{"compound": "loss of one H atom from adsorbed CHNH to the Ru(10-15) surface, leaving HCN* and H*", "method": "harmonic transition-state theory on RPBE//rev-vdW-DF2", "log10 of the forward rate coefficient in s⁻¹ at 200 °C": 2.9, "log10 of the forward rate coefficient in s⁻¹ at 300 °C": 4.7, "log10 of the forward rate coefficient in s⁻¹ at 400 °C": 6.0, "log10 of the reverse rate constant in s⁻¹ at 300 °C, per site at unit coverages": 0.4}